DFT results

Formula; Functional; Remark; Activation barrier from the adsorbed reactant [eV]
CHCO* dissociation into CH* and CO* on Ir(100); optB88-vdW//rev-vdW-DF2; the same calculation in rev-vdW-DF2 missed its lab check; 0.49